First-principles data

With r²SCAN+U, we obtain for RbVCl3 (P63/mmc) a largest atom-resolved magnetic moment of 2.45 μ_B, a saturation magnetic polarisation Js of 0.00 T and an energy advantage of parallel spin alignment over the best alternative arrangement of -113 meV per magnetic atom. When it is measured, the ordered moment is 2.3 μB (for V, extrapolated to 0 K).
Calculations on Ti2AgH2 (I4/mmm) with rev-vdW-DF2 yield an atomic volume of 11 A^3/atom.
With r²SCAN+U+rVV10, we obtain for Rb2FeAuCl6 (I4/mmm) a mass density of 4.06 g/cm3.
Calculations on quadruple perovskite Cs4Bi2MnCl12 with r²SCAN+rVV10 yield a net magnetization of 0.0 μB/atom.
Calculations on WMnBe (Cmcm) with DFT-r2SCAN yield a net magnetization of 0.0 μB/atom.
With DFT-r2SCAN, we obtain for LuTi2Ga4 (No. 139) a net magnetization of 0.0 μB/atom.
With DFT-r2SCAN, we obtain for Al17Mo4S32 (No. 160) a mass density of 3.21 g/cm3, a signed distance to the hull of all other phases (positive above) of 9 meV/atom and a cohesive energy Ec of 4.53 eV/atom.
Calculations on orthorhombic dibismuth triselenide (No. 62) with r²SCAN+rVV10 yield a mass density of 7.65 g/cm3, a signed distance to the hull of all other phases (positive above) of 11 meV/atom and a cohesive energy Ec of 3.07 eV/atom. Measurements on Bi2Se3 (R-3m) find a density of 7.27 g/cm³ (solid at its melting point) and a cohesive energy of 2.62 eV per atom (heats of formation).
With DFT-r2SCAN, we obtain for Li2Mn3O4 (P-4) a mass density of 3.96 g/cm3, a signed distance to the hull of all other phases (positive above) of 107 meV/atom and a cohesive energy Ec of 4.53 eV/atom.
Calculations on stannic fluoride (No. 139) with DFT-HSE06 yield a calculated energy band gap of 5.4 eV.
With DFT-r2SCAN, we obtain for Y2UN3 (No. 71) a largest atom-resolved magnetic moment of 1.52 μ_B, a saturation magnetic polarisation Js of 0.00 T, an unsigned degree of spin polarisation at EF of 0.0 % and an energy advantage of parallel spin alignment over the best alternative arrangement of -44 meV per magnetic atom.
Calculations on scheelite-type silver(I) perrhenate with DFT-HSE06 yield a calculated energy band gap of 3.6 eV.
Calculations on Mn3HF5 (No. 31) with r²SCAN+U yield a mass density of 3.80 g/cm3 and a signed distance to the hull of all other phases (positive above) of 20 meV/atom.
With DFT-r2SCAN, we obtain for Mn6Au2Sn (No. 123) a formation energy of -0.2 eV/atom.
Calculations on RbNaSe (No. 129) with r²SCAN+rVV10 yield a net magnetization of 0.0 μB/atom.
With DFT-PBE, we obtain for Rh2Sb3 (P63/mmc) a net magnetization of 0.0 μB/atom.
With r²SCAN+rVV10, we obtain for Cs2HgSnS4 (No. 70) a net magnetization of 0.0 μB/atom.
Calculations on VFe2B2 (No. 38) with DFT-r2SCAN yield a mass density of 6.65 g/cm3, a signed distance to the hull of all other phases (positive above) of 80 meV/atom, a cohesive energy Ec of 5.71 eV/atom and an electronic DOS g(EF) of 0.35 per eV per atom.
With r²SCANh, we obtain for Ca2YNbO6 (No. 146) a formation energy of -3.4 eV/atom.
With r²SCAN+rVV10, we obtain for Li4TlBr5 (No. 87) a mass density of 4.31 g/cm3, a signed distance to the hull of all other phases (positive above) of 83 meV/atom and a cohesive energy Ec of 3.12 eV/atom.
With DFT-r2SCAN, we obtain for BaCuInF7 (No. 15) a formation energy of -3.0 eV/atom.
With DFT-r2SCAN, we obtain for BaAc2Cu2O6 (I4/mmm) a formation energy of -2.5 eV/atom.
With r²SCAN+rVV10, we obtain for Pd3BrCl5 (No. 2) a calculated energy band gap of 0.8 eV.
With DFT-PBE, we obtain for CsSrInSe3 (No. 63) an atomic volume of 38 A^3/atom.